Computed values

(110)-oriented γ-copper(I) bromide surface, thickness t = 11.8 Å by revPBE+U (remark: doubtful: it includes the strain energy of another functional's geometry) → surface energy 0.0 J/m2
(100)-oriented LiFeP surface (space group P4/nmm, No. 129), thickness t = 5.5 Å by DFT-PBEsol (remark: doubtful: it includes the strain energy of another functional's geometry) → surface energy 1.8 J/m2
(110)-oriented TiSiGe surface (space group F222, No. 22), thickness t = 8.5 Å by DFT-PBE → surface energy 1.8 J/m2
MgO (space group Fm-3m), (001) surface, 8.3 Å film by DFT (LDA) → surface energy 1.2 J/m2 [experimental value: surface energy 1.2 J/m² (rock-salt, (001) face)]
(010)-oriented alpha-PbO2-type tin dioxide surface, thickness t = 5.8 Å by revPBE+D3(BJ) (remark: doubtful: it includes the strain energy of another functional's geometry) → surface energy 1.7 J/m2
(010)-oriented ordered Sb2Se1.5Te1.5 surface (space group C2/m, No. 12), thickness t = 6.2 Å by DFT-PBEsol → surface energy 0.5 J/m2
(001)-oriented alpha-sodium metavanadate surface, thickness t = 5.5 Å by PET-MAD-S 1.6 (machine-learned potential) → surface energy 0.4 J/m2
(110)-oriented chalcopyrite copper aluminum diselenide surface, thickness t = 7.9 Å by DFT-PBE (remark: doubtful: it includes the strain energy of another functional's geometry) → surface energy 0.4 J/m2
CaZn2As2 (space group P-3m1), (10-11) surface, 12.9 Å film by PET-OMAD-S (machine-learned potential) → surface energy 0.8 J/m2
ScInAl2N4 (space group P3m1), (11-20) surface, 8.3 Å film by DFT-PBEsol → surface energy 1.5 J/m2
YCuOTe (space group P3m1), (11-20) surface, 6.0 Å film by DFT-PBE → surface energy 0.2 J/m2
(10-10)-oriented w-indium nitride surface, thickness t = 9.2 Å by vdW-DF-C09 (remark: doubtful: it includes the strain energy of another functional's geometry) → surface energy 1.5 J/m2